DFT results

According to HISS, a sheet of YBr3 in R-3 (2 layers) has an ionization energy of 8.82 eV.
At the r²SCAN level, cubic Laves phase TbAl₂ shows a near-Fermi-level density of states (DOS, window half-width ≈ 0.4 eV) of 1.612 states/eV per atom, a near-EF spin polarization of -75.03 % and a highest spin magnetic moment among all atomic sites of 6.008 μB.
According to r²SCAN, a Ti_{Hf}⁰ center (site 2 of 4) in a sheet of Hf4 S1 Se9 Ti1 (30-site supercell) has a vertical distance between the top and bottom atoms of 3.203 Å, an average outward breathing displacement of the defect's nearest neighbours of -0.080 Å and a largest displacement of a host atom of 0.099 Å.
At the HISS level, the (100) surface of Ru3RhAl4 in I4/mmm (6.3 Å film) shows a computed band-gap energy of 0.00 eV.
According to GGA-PBEsol, a (101)-oriented surface of tetragonal barium cobalt germanide (BaCoGe) in P4/nmm, #129 (d_slab = 14.8 Å) has an E_vac − EF of 3.20 eV.
At the HISS level, a Zn_{Ag}⁰ center (site 2 of 4) in tetragonal Ag-Zn-Al compound Ag₉Zn₂Al in P4/mmm, #123 (24-site supercell) shows a near-Fermi-level density of states (DOS, window half-width ≈ 0.4 eV) of 0.261 states/eV per atom.
According to HSE, a (100)-oriented tetragonal Cl2 Cs2 I2 Sn1 surface in I4/mmm, #139 (d_slab = 5.5 Å) has an ionization energy of 5.59 eV.
At the r²SCAN level, Sr2Zn3 in Cmce shows an a-axis lattice constant of 5.602 Å, a b of 10.94 Å, a c-axis lattice parameter of 8.433 Å, a calculated density of 4.773 g/cm3, a mean nearest-neighbor separation of 2.927 Å and a shortest interatomic distance of 2.683 Å.
At the AM05 level, rhombohedral rhodium indium lead sulfide (Rh₃InPbS₂) in R3̄m, #166 shows a near-Fermi-level density of states (DOS, window half-width ≈ 0.4 eV) of 0.347 states/eV per atom.
According to MACE-MPA-0 (machine-learned potential), Pd20Zn3Cd in I4/mmm has an E_f of -0.19 eV/atom.
At the SevenNet-l3i5 (machine-learned potential) level, a v_{Pd}⁰ center (site 1 of 5) in tetragonal Zr-Ti-Pd compound ZrTiPd₁₄ in P4/mmm, #123 (32-site supercell, all Δμ = 0 relative to the elemental phases) shows an energy of formation of 0.92 eV.
According to r²SCAN+rVV10, a (110)-oriented tetragonal Ru-Ni-Ga compound RuNi₄Ga₅ surface in P4/mmm, #123 (d_slab = 8.3 Å) has a computed band-gap energy of 0.00 eV.
At the HSE level, trigonal Ta-Mo compound TaMo₅ in P3̄m1, #164 shows a near-Fermi-level density of states (DOS, window half-width ≈ 0.2 eV) of 0.423 states/eV per atom.
According to r²SCAN, S substituting for P (site 3 of 8) in In2GaAlP4 in Pm (1 in 16) has an a-axis lattice constant of 7.005 Å, a b of 4.024 Å, a c-axis lattice parameter of 13.31 Å, a mean dopant–neighbour distance over the 4 closest atoms of 2.529 Å and a relative change in mean atomic volume of 0.575 %.
At the HSE12s level, a S_{Te} center (next to 3 Sb) in a sheet of Sb1 Sc1 Se2 Te1 (1 in every 6 substituted) (remark: doubtful) shows a CBM depth below vacuum of 3.85 eV.
According to r²SCAN, a v_{Hg}⁰ center in rhombohedral mercury rhodium fluoride (HgRhF₆) in R3̄, #148 (32-site supercell) has an average outward breathing displacement of the defect's nearest neighbours of 0.012 Å and a largest displacement of a host atom of 0.112 Å.